rock-salt SnSe (Fm-3m, #225), (110)-oriented surface, 10.5 Å thick layer
functional: revTPSS
surface energy: 0.40 J/m²

Sr2CaPd4Sb3 (C222, #21), Au atom occupying a Pd lattice site (site 2 of 3), 1/12 substitution
functional: vdW-DF2
density of states within about 0.4 eV of the Fermi level: 0.438 states/eV per atom

AcYTl2Se4 (P2/m, #10)
functional: DFT (PBEsol)
theoretical widest gap near the Fermi level: 1.130 eV
theoretical gap between filled and empty levels: 1.130 eV

ScAu2Zn (Fm-3m, #225)
functional: HSE06 hybrid DFT
theoretical band gap: 0.00 eV

La2Ni2GeSi (P4mm), In substituting for Si, 1 in 4
functional: optB88-vdW
density of states within about 0.4 eV of the Fermi level: 0.814 states/eV per atom

Cd4HgZn2S7 (Cm), Sb substituting for S (site 3 of 7), 1 in 21
functional: HSE06 hybrid DFT
theoretical gap between filled and empty levels: 0.919 eV
net spin moment of the cell: 1 μB
largest spin moment on one atom: 0.280 μB

YCuOSe (P4/nmm), Pd substituting for Cu, 1 in 8
functional: optB86b-vdW
remark: doubtful: it includes the strain energy of another functional's geometry
substitution energy: 0.48 eV

FeCo2B (Pnma), (010) surface, 16.3 Å film
functional: HISS
remark: doubtful: the cells may be in different spin or electronic states, so their differences needn't come from the stated change
largest spin moment on one atom: 3.171 μB